Calculated properties

An In atom (bonded to 5 O at 2.03 to 2.32 Å) in amorphous ternary oxide containing indium and zinc in a mole ratio of 1 to 2 (defect-free, melt-quenched sample 1) was studied in HSE06 on r2SCAN geometries (remark: such values missed their lab check, which had only other elements; a learned potential made the glass; the sign means little, as η is near 1), where its quadrupole coupling C_Q of ¹¹⁵In equals -329 MHz. The etch step (*Si)2(*SiH)Si(CH3) + H2O(g) → (*Si)2Si(CH3)(OH) + *SiH2 (H2O breaking the Si-Si dimer bond) on silicon (100) surface in the 2×1 reconstruction with one hydrogen atom at each end of every dimer (1.18 nm² slab model) was studied in r2SCAN+rVV10 (remark: this method missed its lab check on barriers), where its activation barrier (from the adsorbed state) equals 1.54 eV, its transition-state energy (relative to the separated reactants) equals 1.33 eV, its reverse barrier equals 2.04 eV and its overall barrier (largest rise from any state to a later one) equals 1.54 eV. The reaction Si-O + HF → Si-F + H-O of one molecule with one Si-O bond in H-free amorphous silicon oxycarbide with 9 at.% C (Si42C10O64 model) (at the top of the barrier, where Si bonded to 3 O and 1 C is attacked and O bonded to 2 Si (bond angle 125°) leaves, for one 1.7 Å bond chosen for a low TS) was studied in r2SCAN+rVV10 (remark: the glass is a bond-switching model), where its imaginary wavenumber with the rest of the glass held still equals 428 cm-1, its distance from the attacked Si to the leaving O equals 1.87 Å, its distance from the attacked Si to the molecule's F equals 2.05 Å, its distance from the molecule's F to the transferred H equals 1.11 Å and its distance from the leaving O to the transferred H equals 1.24 Å. Within optB86b-vdW on r2SCAN geometries, interstitial Pd in TiSi2 (Fddd) (remark: not checked against measurements) is found to have a solution energy (against bulk Pd) of 1.99 eV. the aqueous cleavage of the Si-O bond of Si(OH)3-OAl(OH)3⁻ (a cluster model of a silicate of Al) by water (3 additional explicit water molecules, pure water, associative pathway, not the lowest one found) was studied in PBE0-D3(BJ)/SMD//B3LYP-D4 (remark: this method missed its lab check; the metal has fewer neighbors than in many solids, so may react far more easily than its film; the metal may hold too few waters; forms with a further bridge, which can be much lower, were left out), where its Gibbs energy barrier at 25 °C (largest rise from the reactants or any minimum reached first) equals 110.9 kJ/mol. Within RPBE, a Si dangling bond (backed by two Si and one O) near the interface of SiO2 on Si(001) (1.2 Å into the Si from interface 1, total charge 0, reaction: Si• + H2S → Si-SH + H) (remark: one path at one site in one model; the bonds that change differ from those named; the released atom ends up bonded, not free; not checked against measurements) is found to have an energy of the transition state relative to the neutral dangling bond alone and H2S in the gas of 1.04 eV and an energy of the final state relative to the neutral dangling bond alone and H2S in the gas of 0.36 eV. Within r2SCAN+rVV10//rev-vdW-DF2, the surface reaction Ta(CH3)Cl2_ads → TaCl2_ads + CH3_ads on Al3Ta(110), Al termination (remark: the same calculation in rev-vdW-DF2 missed its lab check) is found to have an activation barrier from the adsorbed reactant of 0.68 eV. Within r2SCAN-D4//ωB97X-D3(BJ), the homogeneous gas reaction in which Ru(CO)4 oxidatively adds Si2H6 to afford Ru(SiH3)2(CO)4 (remark: the same calculation in ωB97M-V missed its lab check on transition metals' reaction enthalpies) is found to have a reaction enthalpy at 298 K of -171.2 kJ/mol. Within RPBE on r2SCAN+rVV10 geometries, an isolated Pt adatom on free-standing graphene containing a Stone-Wales defect (remark: the same calculation in r2SCAN+rVV10 missed its lab check) is found to have a binding energy (at its deepest site, against the free atom, positive if bound) of 1.78 eV, an energy relative to the free atom (at the transition state for passing through) of 2.36 eV, an energy relative to an adatom on the pristine sheet (at its deepest site) of -0.69 eV and an energy relative to an adatom on the pristine sheet (at the transition state for passing through) of 3.45 eV. A C atom (bonded to H, 2 C and Zr; one of 5 alike) of intact adsorbed ZrCp(NMe2)3 on Ru(0001), with a quarter layer of O in hcp hollows (2×2) (coverage 0.99 per nm²) was studied in r2SCAN on r2SCAN+rVV10 geometries, where its Bader charge of C (ground state) equals -0.15 e, its Bader charge of C (with the core hole, counting its charge) equals -1.29 e, its adsorbate's gain of Bader electrons with the core hole (which overstates the charge transfer) equals 0.60 and its range of the initial-state C 1s shifts over the like atoms (highest less lowest) equals 0.09 eV. the reaction MoNI2* + H* → MoNI* + HI* on Mo/N-terminated β-Mo2N(001) was studied in r2SCAN+rVV10//rev-vdW-DF2 (remark: this method puts whole depositions too far uphill), where its reaction energy (each species adsorbed separately) equals 1.96 eV. polar orthorhombic (Pca21) ZrO2 with Ca on 3.12% of the cation sites and compensating vacancies on 1.56% of the O sites (biaxially strained (+3%) (001) film, single Zr31CaO63 SQS, coherent polarization reversal, O-crossing path through Pbcm (cation planes traversed)) was studied in HSE06 on r2SCAN+rVV10 geometries, where its computed band gap (at the transition state) equals 4.32 eV. aqueous [Y(NH3)(H2O)7]³⁺ (square antiprismatic, singlet) was studied in ωB97M-V/SMD//B3LYP-D4 with no outer waters, where its HOMO energy equals -11.892 eV, its LUMO energy (may be a diffuse state) equals 0.228 eV, its continuum solvation energy equals -1812.4 kJ/mol and its dipole moment (about the center of mass) equals 6.24 D. Within scalar-relativistic Hartree-Fock, a two-atom system of uncharged Ne and Sc in free space (lowest-energy electronic solution found, vs. two non-interacting atoms) (remark: not checked against measurements) is found to have an interaction energy (1.5 Å apart) of 6.533 eV, an interaction energy (1.6 Å apart) of 4.311 eV, an interaction energy (1.8 Å apart) of 2.009 eV, an interaction energy (2 Å apart) of 1.095 eV, an interaction energy (2.2 Å apart) of 0.713 eV and an interaction energy (2.4 Å apart) of 0.501 eV. An N atom (bonded to 2 C and Hf; one of 2 alike) of intact adsorbed HfCp(NMe2)3 on amorphous InGaZnO4 with 6.9 OH groups/nm² (adsorption density 0.86 nm⁻²) was studied in HSE06 ΔSCF on r2SCAN+rVV10 geometries (remark: not checked against measurements; one small patch, and a learned potential made the glass; the surface is metastable, as it has a lower form), where its core-level N 1s binding-energy shift (relative to N bonded to 2 C and Hf in gaseous HfCp(NMe2)3) equals -0.08 eV. Within HSE06 at r2SCAN's lattice, the complex formed by a hafnium substitutional on aluminum and interstitial nitrogen (Hf_Al–N_i) in wurtzite aluminum nitride (#186) (charge -2, Cs symmetry, local vibrational mode: the 2nd highest of 3, mostly of atoms other than the defect's N) is found to have a harmonic wavenumber (72-site cell, one k-point) of 1028 cm-1. Within rev-vdW-DF2, an adlayer of Me-amd on Al-terminated θ-CuAl2(001) (1.83 nm² cell, Me-amd: N,N'-dimethylacetamidinate) is found to have a work function (0.5 per nm²) of 3.40 eV, a mean Bader charge per adsorbate (0.5 per nm²) of -0.95 e, a work function (1.1 per nm²) of 2.93 eV, a mean Bader charge per adsorbate (1.1 per nm²) of -0.97 e, a work function (1.6 per nm²) of 2.56 eV and a mean Bader charge per adsorbate (1.6 per nm²) of -0.98 e. the gas-phase ion-pair formation e⁻ + PtOBr2 → PtOBr⁺ + Br⁻ + e⁻ was studied in B2GP-PLYP-D3(BJ)//ωB97X-D3(BJ) (remark: not checked against measurements; a ground state's spin is unsure), where its thermochemical threshold energy at 0 K equals 8.72 eV. Within HSE06 (relaxed in HSE06), interstitial N2 in a-InGaZnO with In:Ga:Zn = 2:1:1 (at a site next to a void, relaxing in charge state 0 to molecular N2 with one N not bonded to any metal and the other bonded to Zn at 2.43 Å, Fermi level at the CBM, relative to N2 gas) (remark: a learned potential made the glass; not checked against measurements; without dispersion; one site in one model) is found to have a formation energy (charge 0) of 0.53 eV. polar orthorhombic (Pca21) Hf0.5Zr0.5O2 with Al on 6.25% of the cation sites, Ce on 3.12% of the cation sites and compensating vacancies on 1.56% of the O sites (stress-free, one quasi-random Zr15Hf14Al2CeO63 cell, uniform polarization reversal with the polar and spacer layers swapping roles) was studied in r2SCAN+rVV10, where its mean travel of the anions relative to the cations equals 0.504 Å and its effective charge of an anion over its travel equals -1.96 e. Within PBEsol, randomly placed interstitial H atoms in W (Im-3m) (3.0 per 100 lattice sites) is found to have a typical distance from H to the nearest H of 4.41 Å, a typical distance from H to the nearest W of 1.83 Å and a typical distance from W to the nearest W of 2.71 Å. the reaction Ti(CH3)2Cp2(g) + 17/2 [AlH(CH3)2]2(g) → Al3Ti(s) + 2 AlCp(g) + 12 Al(CH3)3(g) + 17/2 H2(g) was studied in rev-vdW-DF2 (remark: this method missed its lab check, putting depositions too far uphill), where its electronic reaction energy equals 7.20 eV, its reaction free energy with each gas at 1 bar (200 °C) equals -2.59 eV, its reaction free energy with each gas at 1 bar (300 °C) equals -4.45 eV and its reaction free energy with each gas at 1 bar (400 °C) equals -6.31 eV. interstitially incorporated Zn in amorphous SiO2 (charge state q = +2, electron chemical potential at midgap, average over the cells' most stable sites) was studied in PBEsol on r2SCAN geometries (remark: not checked against measurements; a learned potential made the glass), where its solution energy (against bulk Zn) equals 2.94 eV and its solution energy (against a free Zn atom) equals 1.35 eV. a two-atom system of uncharged Ar and La in free space (lowest-energy state found, μ > 0 for La(δ+) polarity) was studied in scalar-relativistic r2SCAN, where its dipole moment (2 Å apart) equals -0.52 D, its dipole moment (2.2 Å apart) equals -1.71 D, its dipole moment (2.4 Å apart) equals -1.74 D, its dipole moment (2.6 Å apart) equals -1.74 D, its dipole moment (2.8 Å apart) equals -1.70 D and its dipole moment (3 Å apart) equals -1.50 D.